Simulation summary

| Crystal | Space group | Case | Theory | Remark | Result |
|---|---|---|---|---|---|
| Mg8Te7O | P3m1, trigonal | - | TASK | doubtful | reciprocal of the direction-averaged inverse hole effective mass 0.715 mₑ |
| half-Heusler TiPtGe | F-43m, cubic | under uniaxial strain of +1% in the [001] direction | WC | - | energy relative to the unstrained structure 0.596 meV atom⁻¹; σ (uniaxial, tension positive) 1.072 GPa |
| BaGa2As2 | R-3m, rhombohedral | - | DFT-LDA | doubtful: it includes the strain energy of another functional's geometry | formation energy per atom -0.61 eV/atom |
| AsSeCl | P21/m, monoclinic | - | optB88-vdW | - | frequency of the lowest Γ-point optical mode (negative values denote imaginary frequencies) 64.37 cm-1 |
| Rb2KTlI4 | P2/m, monoclinic | under uniaxial strain of -1.2% in the [100] direction | PET-MAD-S 1.6 (machine-learned potential) | - | cell volume per atom 47.1 Å³/atom |
| Ga4P2AsSb | P-42m, tetragonal | - | DFT (PBEsol) | - | modulus of rigidity (Hill average) 43.05 GPa; Young's modulus (Voigt–Reuss–Hill average) 107.3 GPa; elastic tensor component C11 111.9 GPa; elastic tensor component C12 50.39 GPa; elastic tensor component C13 49.98 GPa |
| Cd4SnGeO8 | C2/m | - | DFT (PBEsol) | - | modulus of rigidity (Hill average) 41.66 GPa; Young's modulus (Voigt–Reuss–Hill average) 113.2 GPa; VRH Poisson's ratio 0.358; isotropic aggregate VP 5.245 km s⁻¹; isotropic aggregate VS 2.464 km s⁻¹ |
| Ti3Ir2NiZnAl2 | Amm2 | - | HSE12s | - | cell volume per atom 14.5 Å³/atom |
| Ba2O5I | C2 | - | r²SCAN+D3(BJ)-ATM | - | formation energy per atom -1.83 eV/atom |
| LuAuO | P4/nmm, tetragonal | - | r2SCAN meta-GGA | - | density 12.72 g/cm³; mean nearest-neighbour distance 2.423 Å; unit cell dimension a 3.796 Å; cell length c 7.028 Å; avg. NN distance at the Lu site (4 neighbors) 2.186 Å |
| CaZnGa4O8 | F-43m, cubic | - | HSE06 hybrid DFT | doubtful: it includes the strain energy of another functional's geometry | energy relative to the composition-weighted average of ZnGa2O4 and CaGa2O4 in their Fd-3m forms 14.98 meV atom⁻¹ |
| Sc2Cu2C | R-3m | - | DFT (PBEsol) | without LO-TO splitting | highest phonon wavenumber at q = 0 (without LO–TO splitting) 494 cm-1 |